Computed values

With r2SCAN, we obtain for Ga2ZnNi3 (P-3m1) a mass density of 8.93 g cm⁻³, a decomposition energy (negative if stable) of 10 meV per atom, a cohesive energy of the solid of 3.87 eV atom⁻¹ and an electronic DOS g(EF) of 0.47 per eV per atom. Calculations on RbKPd (F-43m) with r2SCAN+rVV10 yield a magnetic moment of 0.00 μB/atom. With r2SCAN, we obtain for SnAgF8 (C2/m) a theoretical band-gap energy of 0.66 eV. Calculations on UNTe (P4/nmm) with r2SCAN+rVV10 yield a mass density of 10.31 g cm⁻³, a decomposition energy (negative if stable) of -61 meV per atom, a cohesive energy of the solid of 5.89 eV atom⁻¹ and an electronic DOS g(EF) of 0.46 per eV per atom. Experiment gives UNTe (P4/nmm) a density of 10.24 g/cm³ (PbFCl type, measured directly, not X-ray density, direct density measurement). Calculations on Rb2LiLuSb2 (Ibam) with r2SCAN yield a magnetic moment of 0.00 μB/atom. Calculations on Li4Br3Cl (R-3m) with r2SCANh yield a magnetic moment of 0.00 μB/atom. Calculations on Re6Mn5Sr6O32 (R-3) (element: O) with r2SCAN+U yield a principal component of the electric field gradient at the oxygen nucleus of 6.71 10²¹ V/m², an oxygen quadrupole asymmetry parameter of 0.21, a CQ(¹⁷O) of 4.15 MHz and a highest zero-field quadrupolar transition frequency of ¹⁷O of 1.23 MHz. With r2SCAN, we obtain for AuNbTi2 (Ama2) an atomic volume of 16.9 Å^3/atom. Calculations on Li2Si2O5 (P1) with r2SCAN yield an E_form of -2.78 eV atom⁻¹. Experiment gives Li2Si2O5 (phase not stated) a formation enthalpy of -2560.9 kJ/mol, or -2.9491 eV/atom (single crystal, 298.15 K, solution calorimetry). With PBEsol+DMFT at 600 K with U = 4.4 eV, paramagnetic, we obtain for SnCrCs2Cl6 (I4/mmm) (u: 4.4, double counting: following, kelvin: 600) a DMFT spectral gap in the paramagnetic state of 0.8 eV, a largest long-lived local moment along one axis in paramagnetic DMFT of 3.9 μ_B and a largest equal-time local moment ⟨m_z²⟩^(1/2) from dynamical mean-field theory (DMFT) of 3.99 μ_B. Calculations on CrLi5Cl8 (Cmmm) with r2SCAN yield an atomic volume of 19.0 Å^3/atom. Calculations on MoLi2NaF6 (R3) with r2SCAN+U yield a mass density of 3.51 g cm⁻³ and a decomposition energy (negative if stable) of 14 meV per atom.